DFT results

* α-cristobalite SiO2(101) with 4.9 single silanols per nm², reaction O-Zr(C5H5)(NMe2)2* → O-Zr(C5H5)(NMeCH2)* + HNMe2 (hydrogen transfer between ligands; following O-H* + ZrCp(NMe2)3 → O-Zr(C5H5)(NMe2)2* + HNMe2; the grafted Zr is bonded to one O of the surface), 1.63 nm² cell: transition-state theory on ωB97M-V//r2SCAN+rVV10 (remark: not checked against measurements) decadic logarithm of the kinetic constant for passing over the barrier, k in s⁻¹, at 100 °C -7.4, decadic logarithm of the kinetic constant for passing over the barrier, k in s⁻¹, at 200 °C -3.0, decadic logarithm of the kinetic constant for passing over the barrier, k in s⁻¹, at 300 °C -0.2, decadic logarithm of the kinetic constant for passing over the barrier, k in s⁻¹, at 400 °C 1.8
* Si(111) terminated with one H per outermost Si atom, etch step (*Si)3SiH + H2O(g) + H2O(g) → (*Si)2SiH(OH) + *SiH + H2O(g) (H2O breaking the Si-Si back bond, with a second H2O as the proton's relay), 1.15 nm² cell: transition-state theory on rev-vdW-DF2//r2SCAN+rVV10 (remark: r2SCAN+rVV10 missed its lab check on barriers) log10 of the unimolecular rate constant in s⁻¹ at 25 °C, adsorbed state to transition state -24.5, log10 of the unimolecular rate constant in s⁻¹ at 250 °C, adsorbed state to transition state -10.0, log10 of the unimolecular rate constant in s⁻¹ at 600 °C, adsorbed state to transition state -2.3
* fluorinated β-Ga2O3(010), with 11.6 F per nm², ligand transfer F* + NbCl5 → Cl* + NbFCl4, which hands Cl to a top Ga atom (originally bonded to 3 F and 2 O), 1.37 nm² cell: transition-state theory on r2SCAN+rVV10 (remark: this method missed its lab check on barriers; a higher saddle may lie on the way; a lower path may exist; the products lie above the transition state; the surface is metastable, as it has a lower form) log10 of the unimolecular rate constant in s⁻¹ at 150 °C, adsorbed state to transition state 6.4, log10 of the unimolecular rate constant in s⁻¹ at 250 °C, adsorbed state to transition state 7.5, log10 of the unimolecular rate constant in s⁻¹ at 350 °C, adsorbed state to transition state 8.2
* GaN(101̄0) with NH₂ on every surface Ga and H on every surface N, one per atom, reaction N-H* + HfCl4 → N-HfCl3* + HCl (first ligand exchange), 0.99 nm² cell: transition-state theory on rev-vdW-DF2//r2SCAN+rVV10 (remark: r2SCAN+rVV10 missed its lab check on barriers; a higher saddle may lie on the way; the products lie above the transition state) log10 of the rate coefficient in s⁻¹ for crossing the barrier out of the adsorbed state at 100 °C 1.2, log10 of the rate coefficient in s⁻¹ for crossing the barrier out of the adsorbed state at 200 °C 3.6, log10 of the rate coefficient in s⁻¹ for crossing the barrier out of the adsorbed state at 300 °C 5.1, log10 of the rate coefficient in s⁻¹ for crossing the barrier out of the adsorbed state at 400 °C 6.2
* otherwise clean Si₀.₅Ge₀.₅(001)-2×1 with its in-plane lattice constant fixed to that of Si (strain −2.0%), reaction PH* → P* + H* (decomposition of an adsorbed fragment; the group's H moves to a surface Ge atom that is bonded to its site) bridging neighbouring atoms of two dimers in one row (Si and Si), 2.36 nm² cell: transition-state theory on HSE06-D3(BJ)//r2SCAN+rVV10 (remark: r2SCAN+rVV10 missed its lab check on barriers; one random arrangement of the alloy; the reference surface relaxed to a lower form) decadic logarithm of the kinetic constant for passing over the barrier, k in s⁻¹, at 400 °C 3.2, decadic logarithm of the kinetic constant for passing over the barrier, k in s⁻¹, at 600 °C 5.4, decadic logarithm of the kinetic constant for passing over the barrier, k in s⁻¹, at 800 °C 6.8, decadic logarithm of the kinetic constant for passing over the barrier, k in s⁻¹, at 1000 °C 7.8
* (0001) surface of β-Si₃N₄ terminated by NH₂ (6.0 nm⁻²) and NH (6.0 nm⁻²), etch step (*N)2(*NH)SiF + HCl(g) + NH3(g) → (*N)2SiClF···*NH2 + NH3(g) (HCl adding across the Si-N back bond (to *NH), with NH3 as the proton's relay), 1.50 nm² cell: transition-state theory on HSE06-D3(BJ)//r2SCAN+rVV10 with a ωB97M-V cluster correction (remark: r2SCAN+rVV10 missed its lab check on barriers; a higher saddle may lie on the way; the saddle covers only a later part of the step) base-10 logarithm of the rate constant k (s⁻¹) for crossing the activation barrier from the initial state of the reaction path at 25 °C -30.0, base-10 logarithm of the rate constant k (s⁻¹) for crossing the activation barrier from the initial state of the reaction path at 250 °C -11.8, base-10 logarithm of the rate constant k (s⁻¹) for crossing the activation barrier from the initial state of the reaction path at 600 °C -2.0
* Ge(100)-(2×1):H with one H per dimer atom, etch step (*Ge)2(*GeH)GeH + H2O(g) + H2O(g) → (*Ge)2(*GeH)Ge(OH) + H2(g) + H2O(g) (H2O replacing H, with a second H2O as the proton's relay), 1.28 nm² cell: transition-state theory on HSE06-D3(BJ)//r2SCAN+rVV10 with a CCSD(T) cluster correction (remark: r2SCAN+rVV10 missed its lab check on barriers) common logarithm of the rate coefficient in s⁻¹ for crossing the barrier from the adsorbed state at 25 °C -23.6, common logarithm of the rate coefficient in s⁻¹ for crossing the barrier from the adsorbed state at 250 °C -9.3, common logarithm of the rate coefficient in s⁻¹ for crossing the barrier from the adsorbed state at 600 °C -1.7
* 4H-polytype SiC(112̄0) otherwise covered by H, reaction C2H5* → H* + C2H4(g) (β-hydride elimination; the group's β H atom goes to the Si atom that bore the alkyl) at two bonded surface atoms (Si-C2H5 and C-H), 1.07 nm² cell: transition-state theory on HSE06-D3(BJ)//r2SCAN+rVV10 (remark: not checked against measurements) decadic logarithm of the kinetic constant for passing over the barrier, k in s⁻¹, at 1100 °C -3.0, decadic logarithm of the kinetic constant for passing over the barrier, k in s⁻¹, at 1350 °C -0.4, decadic logarithm of the kinetic constant for passing over the barrier, k in s⁻¹, at 1600 °C 1.5
* hydroxylated monoclinic HfO₂(1̄11) with 2.3 terminal and 2.3 bridging OH/nm², reaction O-H* + SiH3(NSi2H6) → O-SiH3* + disilazane (first ligand exchange), 1.31 nm² cell: transition-state theory on ωB97M-V//r2SCAN+rVV10 (remark: r2SCAN+rVV10 missed its lab check on barriers; a more strongly bound state lies off this path; other bonds change too; the products lie above the transition state) log10 of the rate coefficient in s⁻¹ for crossing the barrier out of the adsorbed state at 100 °C 6.8, log10 of the rate coefficient in s⁻¹ for crossing the barrier out of the adsorbed state at 200 °C 7.9, log10 of the rate coefficient in s⁻¹ for crossing the barrier out of the adsorbed state at 300 °C 8.6, log10 of the rate coefficient in s⁻¹ for crossing the barrier out of the adsorbed state at 400 °C 9.1
* clean strained Si(001)-(2×1), ε_∥ = −1.5%, reaction Sn (second layer) + Si (top layer) → Sn (top layer) + Si (second layer) (direct exchange between the top two layers; the two bonded atoms swap places directly, with no adatom or vacancy to help), 2.29 nm² cell: transition-state theory on r2SCAN+rVV10 (remark: not checked against measurements; a bare dimer is flat rather than buckled in some state; a spin crossing wasn't calculated; a structure isn't fully relaxed; its electronic state is in doubt) decadic logarithm of the kinetic constant for passing over the barrier, k in s⁻¹, at 400 °C 6.5, decadic logarithm of the kinetic constant for passing over the barrier, k in s⁻¹, at 600 °C 8.1, decadic logarithm of the kinetic constant for passing over the barrier, k in s⁻¹, at 800 °C 9.1, decadic logarithm of the kinetic constant for passing over the barrier, k in s⁻¹, at 1000 °C 9.7
* Re(0001) with 1.0×10¹⁴ cm⁻² F adsorbed on the terrace, etch step *ReO3 + *F → ReO3F(g) (the Re is an adatom, and takes F from the terrace), 1.05 nm² cell: transition-state theory on rev-vdW-DF2//r2SCAN+rVV10 (remark: not checked against measurements; the products lie above the transition state) decimal logarithm of the rate constant for surmounting the barrier (s⁻¹) at T = 25 °C -0.7, decimal logarithm of the rate constant for surmounting the barrier (s⁻¹) at T = 250 °C 5.2, decimal logarithm of the rate constant for surmounting the barrier (s⁻¹) at T = 600 °C 8.3